r²SCAN+rVV10 gives a C atom (in a molecule with no bond to the surface; bonded to 3 H and C; one of 4 alike) of intact adsorbed Ni(acac)2 on OH-terminated α-cristobalite SiO2(101) bearing 4.9 single Si–OH groups per square nanometer (adsorbed at an areal density of 0.61/nm²) a bond length d(C-H) of 1.09 Å, a bond length d(C-C) of 1.50 Å and a height above the topmost non-hydrogen atom of the adsorbate-free surface of 1.9 Å. PBEsol on HSE06 geometries gives a complex of Ga on the Al site and Y on the Al site in α-Al2O3 (charge +1, spin 1/2, about C1 symmetry, nucleus: Al with 6 O at 1.80 to 2.02 Å, 2.0 Å from the atom with the most spin) (remark: the isotropic part lacks core polarization) an isotropic ²⁷Al HFCC of -10.1 MHz and an axial part b of the aluminum-27 hyperfine interaction (A∥ = A_iso + 2b) of 0.47 MHz. harmonic transition-state theory on RPBE//rev-vdW-DF2 gives CH2C(O)CHCCH(a) → CH2C(O)CHCC(a) + H(a) on RuAl(110)-Al/Ru a log10 of the forward rate coefficient in s⁻¹ at 200 °C of 7.9, a log10 of the forward rate coefficient in s⁻¹ at 300 °C of 8.8, a log10 of the forward rate coefficient in s⁻¹ at 400 °C of 9.4 and a lg(k_rev/s⁻¹) at 300 °C, site-normalised, unit coverages of 7.4. hybrid DFT (HSE06) predicts that Y on the Li site in trigonal LiNbO3 (remark: the host's gap is unsure) has a charge-state transition level (+/2+) under the CBM of 0.59 eV. PBE0-D3(BJ)//ωB97X-D3(BJ) gives the gas-phase protolysis MoHCp(CO)3 + N2H4 → MoH(NH2NH)(CO)3 + CpH (remark: the same calculation in ωB97M-V missed its lab check on transition metals' reaction enthalpies) an enthalpy of reaction at 298 K of 147.1 kJ mol⁻¹. r²SCAN+rVV10 gives one HF molecule in amorphous As2Se3 network (diffusion bottleneck in a single cell, its center 2.54 Å from the closest atom of the guest-free glass, closest contact d(H–Se) = 2.44 Å) (remark: not checked against measurements; a learned potential made the glass) a permeation barrier (highest point on the lowest-barrier path through the glass, relative to the free gas) of 0.05 eV, a diffusion barrier (highest point on the lowest-barrier path through the glass, relative to the lowest-energy site) of 0.62 eV and a zero-point vibrational energy correction to the permeation barrier height of 0.02 eV. r²SCAN+rVV10 gives rs-Al0.75Sc0.25N doped with 8.33 cation% Be and 8.33 anion% O (no applied stress, one SQS realization with cell contents Al32Sc12Be4N44O4) a cell volume per cation of 18.07 Å^3. hybrid DFT (HSE06) gives Zn on the Mg site in B1 MgO (charge +1, spin 1/2, about D2h symmetry, nucleus: Zn with 6 O at 2.02 to 2.13 Å, part of the defect, 2.02 Å from the atom with the most spin) (remark: the isotropic part lacks core polarization) a smallest-magnitude principal value of the ⁶⁷Zn hyperfine tensor of -50.7 MHz, a ⁶⁷Zn principal hyperfine coupling constant (intermediate in magnitude) of -80.4 MHz and a ⁶⁷Zn HFC tensor eigenvalue of greatest magnitude of -109 MHz. LAK on r²SCAN geometries gives a Zn atom (with a share of the trapped electrons; neighbours O at 2.01, 2.01 and 2.23 Å; nearest metal Ga at 2.49 Å; 1.6 Å from the defect) at an O vacancy (charge 0; the missing O was bonded to 2 Ga and 1 Zn; nearest metals Zn at 1.6 Å, Ga at 1.7 Å, Ga at 2.4 Å, Ga at 3.1 Å and Ga at 3.2 Å) in non-crystalline Ga-Zn oxide of metal composition Ga:Zn = 2:1 (remark: such values missed their lab check; a learned potential made the glass) a ⁶⁷Zn quadrupolar coupling constant C_Q of 25.3 MHz and a quadrupolar asymmetry parameter ηQ of 0.25. ωB97M-V/SMD//B3LYP-D4 predicts that the aqueous cleavage of the Ge-O bond of Ge(OH)-OGeOH (a cluster model of GeO) by H3PO4 (3 further explicit waters, etchant at 1 mol/L, associative path) (remark: this method missed its lab check; counts from a minimum that may not be reached; rough, as its top isn't a saddle) has an activation free energy at 25 °C (largest rise from the reactants or any earlier minimum, on or off the pathway) of 28.2 kJ mol⁻¹, a log10(k_Eyring/s⁻¹) per bond at 25 °C with 1 mol/L etchant of 7.8 and a log_10 of the per-bond second-order Eyring rate constant (M⁻¹ s⁻¹) at 25 °C in the dilute limit of 9.8. rev-vdW-DF2 predicts that the reaction Rh(cod)(Cp)* + O* → Rh(Cp)* + cyclo[CH(O)CH2CH2CHCHCH2CH2CH]* on Rh(211) precovered with 7.9 O per nm² (1.78 nm² cell, cod: 1,5-cyclooctadiene) (remark: the barrier may be too high, as the path starts above the reactants' lowest state; the layer rearranges into a higher form than its reference, and a lower one may exist; the barrier may be too low, as DFT didn't follow the whole path; DFT didn't follow the whole path) has a length of the breaking Rh-C bond in the transition state of 2.18 Å, a forming C-O bond distance at the TS of 2.20 Å, a rigid-slab imaginary frequency at the first-order saddle point, given as a positive number of 247 cm-1, a net Bader charge on the adsorbate in the activated complex of 0.38 e and a ZPE correction to the forward barrier of 0.04 eV. r²SCAN on r²SCAN+rVV10 geometries gives the reaction S-S + HBr → S-Br + H-S of one molecule with one S-S bond in amorphous GeS2 (at one 2.06 Å bond picked as typical, with the attacked S bonded to 1 S and 1 Ge, and the leaving S to 1 S and 1 Ge at an angle of 102° to the bond) (remark: not checked against measurements; a learned potential made the glass) a relative energy ΔE of the reactant complex (free gas + empty glass = 0) of -0.23 eV. rev-vdW-DF2//r²SCAN+rVV10 predicts that GaN(10-10) with one OH on each top Ga and one H on each top N, after 6.1 OH per nm² are replaced by Cl (0.99 nm² surface cell) has a ΔV_vac relative to the unmodified surface, referenced to the bulk-like potential in the slab interior of 1.18 eV. HSE06-D3(BJ) on r²SCAN+rVV10 geometries gives a bilayer of H-MoSeTe (Se-Mo-Te from the bottom) midway between AbA BaB and AbA CbC stacking (sites lettered from the bottom, anions in capitals) (remark: not checked against measurements) an out-of-plane potential difference (top minus bottom, in vacuum) of 1509.3 mV. r²SCAN+rVV10 predicts that Ca/Ta co-substituted ZrO2 (monoclinic, P21/c) with cation fractions of 6.25% and 12.5%, respectively (no applied stress, one SQS realization with cell contents Zr26Ta4Ca2O64) has an effective coordination number of Ta of 6.3, a mean bond length around Ta of 2.034 Å, an effective coordination number of Zr of 6.7, a mean bond length around Zr of 2.140 Å, an effective coordination number of Ca of 6.8 and a mean bond length around Ca of 2.294 Å. r²SCAN molecular dynamics predicts that the recoil ejection of HfCl from the surface of amorphous HfO2 (6.7 OH per nm²) after substitution of Cl for OH at 0.8 per nm² (single trajectory, 14.72 eV kick to the whole HfCl group along the outward normal (6 Hf-O surface bonds, Hf 2.19 Å below the topmost atom), 1.19 nm² cell at 0 K, fragment taken as the kicked atoms with the ligands they carried, less any lost on the way) (remark: may be off, as the trajectory didn't conserve energy well; a learned potential made the glass) has a M_frag (atomic spheres) at 14.8 fs of 0.00 μ_B, a M_frag (atomic spheres) at 29.8 fs of 0.00 μ_B, a M_frag (atomic spheres) at 47.8 fs of 0.00 μ_B, a M_frag (atomic spheres) at 68.8 fs of 0.00 μ_B, a M_frag (atomic spheres) at 88.3 fs of 0.00 μ_B and a M_frag (atomic spheres) at 116.8 fs of 0.00 μ_B. optB88-vdW//rev-vdW-DF2 predicts that NH3* → NH2* + H* on Mo(321) precovered with 3.6 N(CH3)2/nm² (surface cell area 1.11 nm²) (remark: the same calculation in rev-vdW-DF2 missed its lab check on clean surfaces' barriers; any barrier to entering the layer is left out) has an apparent activation barrier, referenced to the gas-phase reactant of -0.04 eV. optB88-vdW on rev-vdW-DF2 geometries gives an ordered monolayer of the alcohol C12H26O (R-OH → RO* + H*, R = dodecyl, H* on a surface anion) on clean β-Ga2O3(010) slab (4.37 × 10¹⁴ molecules/cm², 3 per cell) (remark: not checked against measurements; the uncoated surface has a lower, rebuilt form) a grafting energy per molecule from the vapour onto the ungrafted surface (favourable when negative) of -3.14 eV. r²SCAN on HSE06 geometries predicts that a complex of an Au substitutional and a Ga substitutional in Si-I (charge +1, spin 1/2, about Cs symmetry, nucleus: Si with 4 Si at 2.35 to 2.36 Å, 3.75 Å from the atom with the most spin, mean of 2 alike) (remark: the isotropic part lacks core polarization) has an isotropic HFCC of ²⁹Si of -17.7 MHz and a silicon-29 dipolar hyperfine coupling constant (A∥ − A_iso)/2 of -4.37 MHz. r²SCAN+rVV10 gives anion-site Se-doped (8.33%) layered hexagonal Zn0.67Mg0.33O, constrained flat (no applied stress, one SQS realization with cell contents Zn32Mg16O44Se4) a Q_Bader(Zn), mean of 1.24 e, a Q_Bader(Mg), mean of 1.74 e, a Q_Bader(Se), mean of -0.91 e and a Q_Bader(O), mean of -1.45 e. DFT (r2SCAN) predicts that Ge solute atom at the Σ3 (112) symmetric tilt grain boundary about [1-10] in fcc Ir (solute swapped for an Ir atom 1.4 Å from the plane of the boundary, one per 0.72 nm² of boundary area) (remark: this method missed its lab check) has a ΔE_seg (bulk Ir substitutional reference, negative = exothermic segregation) of -0.47 eV. ωB97M-V/SMD//B3LYP-D4 gives the second transition state in the aqueous oxidation of the Si-Si bond of Si(SiH3)2F-SiH3 (a cluster model of silicon) by H2O2 with F⁻ (3 further explicit waters, etchant at 1 mol/L, its parts already together, multistep oxidation; at this point: Si-O forms, Si-Si breaks, O-O breaks and 2 H transfers) a Wiberg bond order (WBO) of the silicon–silicon bond to the leaving group of 0.68, an IAO-derived charge of the silicon center of 0.77 e and a q_IAO(leaving Si) of 0.29 e. hybrid DFT (HSE06) gives N on O's site next to a vacancy of O in cubic Y2O3 (Ia-3) (charge 0, spin 1/2, about C1 symmetry, nucleus: Y with 5 O at 2.18 to 2.27 Å, 4.21 Å from the atom with the most spin) a spin density integrated over the atom's Voronoi cell of 0.200 electrons, an atomic s spin population ρs (PAW sphere) of 0.011 electrons, a local p-channel spin population (PAW-sphere projection) of 0.040 electrons, a d-projected spin magnetization within the atom's PAW sphere of 0.040 electrons and a f-projected spin magnetization within the atom's PAW sphere of 0.003 electrons. r²SCAN+rVV10 on rescaled r²SCAN geometries predicts that B_i diffusion in TiAlN2 (I4_1/amd, #141) (B kicks out N and takes its lattice site en route) (remark: not checked against measurements; by separate channels that join only at a higher energy) has a diffusion barrier in the (001) plane without zero-point correction of 0.69 eV and a ZPE-corrected (001) in-plane migration barrier (ZPE from r2SCAN) of 0.64 eV. r²SCAN ΔSCF predicts that a complex of Al on the B site and O on the N site in h-BN (at the measured lattice, charge -1, atom: B with 2 N at 1.42 to 1.44 Å and 1 O at 1.43 Å, 1.4 Å from the defect) (remark: such values missed their lab check, which had only other elements; less sure, as charge may have moved towards the hole) has a B 1s core-level shift relative to the perfect crystal of 0.48 eV and a ΔEB(B 1s) due to final-state effects (vs. the pristine host) of -0.11 eV. hybrid DFT (HSE06) predicts that a complex of W on the Hf site and a vacancy on the O sublattice in HfZrO4 (Pc, #7) (ordered alloy, ground-state structure in each charge state) (remark: the supercell may bias an open shell's anisotropy; not checked against measurements) has a lowest eigenvalue of the elastic dipole tensor in charge state +3, with the Fermi level at the VBM (positive for lattice expansion) of -10.4 eV, a middle eigenvalue of the elastic dipole tensor, charge state +3, EF at the valence band maximum (positive for lattice expansion) of -2.2 eV and a largest principal value of the elastic dipole tensor in charge state +3 with the Fermi level at the VBM (positive for lattice expansion) of 5.7 eV. RPBE gives a near-interface Si dangling bond with three C back-bonds at SiO2/4H-SiC(1-100) (0.2 Å into the 4H-SiC from interface 1, total charge 0, reaction: Si• + HF → Si-F + H) (remark: one path at one site in one model; the released atom ends up bonded, not free; the products have a lower arrangement; not checked against measurements) a final-state energy relative to the isolated neutral dangling bond and gas-phase HF of 0.04 eV. DFT-PBEsol gives diffusion of the pair of substitutional P and a vacancy on Al sites along the Σ5 (310)[001] symmetric tilt grain boundary in CsCl-type IrAl (remark: not checked against measurements; a path might leave an antisite behind) a migration barrier along [1-30] of 4.16 eV, a minimum migration barrier over directions, relative to the bulk value of -0.97 eV and a migration barrier in the easiest direction minus the bulk's, plus the segregation energy of -2.51 eV. PBEsol ΔSCF on r²SCAN+rVV10 geometries predicts that a C atom (in CH3; bonded to 3 H, and to Pt of the surface) of the adsorbed product of the step InMe3 → InMe2* + Me* on bare Pt(111) (coverage 0.94 per nm²) (remark: its lab check passed, but had no case like this; the program warned about the relaxation's electronic state; the product may have lower forms) has a C 1s core-level binding energy relative to EF (calibrated against one experimental peak) of 283.07 eV. DFT (r2SCAN) gives a complex of Be on the Si site and P on the C site in 4H-SiC (P6_3mc, #186) (4H, q = +1, Si site with 4 C at 1.89–1.90 Å and C site with 4 Si at 1.89 Å) (remark: the ground state's spin is unsure) an average partial charge from Bader analysis of 2 silicon atoms 3.4 Å away from the defect center of 2.74 e, an average partial charge from Bader analysis of 2 silicon atoms 3.6 Å away from the defect center of 2.70 e, an average partial charge from Bader analysis of 3 carbon atoms 4.2 Å away from the defect center of -2.69 e and a C Bader charge (one atom, 5.1 Å from the defect center) of -2.67 e. PBEsol on rescaled r²SCAN geometries predicts that a freestanding 1.12 nm thick membrane with (110) surface orientation, made of Mo3Si (Pm-3n, #223) (13 atomic layers thick, Si-terminated top and bottom, current in the [001] direction at 300 K) (remark: not checked against measurements) has a ballistic conductance per unit width at E − EF = -0.2 eV of 7.07 G₀/nm, a ballistic conductance per unit width at E − EF = -0.1 eV of 7.04 G₀/nm, a ballistic conductance per unit width at E − EF = +0.1 eV of 9.62 G₀/nm and a ballistic conductance per unit width at E − EF = +0.2 eV of 9.69 G₀/nm. hybrid DFT (HSE06) gives a complex of Ge on the Zr site and Mg on the Zr site in monoclinic ZrO2 (P2_1/c, #14) (lowest-energy configuration for each charge state) (remark: the pair may not be bound; not checked against measurements) a formation enthalpy change ΔHf of the defect (q = -4, EF = E_VBM) at -1.5% hydrostatic volumetric strain of 250 meV, a formation enthalpy change ΔHf of the defect (q = -4, EF = E_VBM) at +1.5% hydrostatic volumetric strain of -186 meV, a change in defect formation energy at -2% biaxial strain in the (001) plane for charge state -4, with the Fermi level at the VBM of 647 meV, a change in defect formation energy at +2% biaxial strain in the (001) plane for charge state -4, with the Fermi level at the VBM of -534 meV, a strain-induced shift in formation energy for charge state q = -4 with EF at the valence band maximum, uniaxial stress along [100], ε = -1% of 219 meV and a strain-induced shift in formation energy for charge state q = -4 with EF at the valence band maximum, uniaxial stress along [100], ε = +1% of -218 meV.